Calculated properties

Calculations on an O atom (bonded to 1 In, 1 Ga and 1 Zn; 2.85 Å from the defect) at an O vacancy holding one H (charge +1; as H on metal; the missing O was bonded to 1 In, 1 Ga and 1 Zn; nearest metals In at 1.7 Å, Ga at 2.1 Å, Zn at 2.2 Å, Zn at 2.8 Å and Ga at 3.0 Å) in melt-quenched amorphous InGaZnO$_{4}$ (quench rate 3 K/ps) with LAK on r2SCAN geometries (remark: such values missed their lab check; a learned potential made the glass) yield a quadrupole coupling C_Q of ¹⁷O of 2.94 MHz.